Calculated properties

## corundum-type dititanium trioxide (space group R-3c, no. 167), Sn dopant on a Ti site (SnTi), substitution level 1/16
PBEsol results
substitution energy: 5.32 eV

## AuSnBi (space group P3m1, no. 156), Al dopant on a Sn site (AlSn), substitution level 1/9
MACE-MPA-0 (machine-learned potential) results
substitution energy: 0.19 eV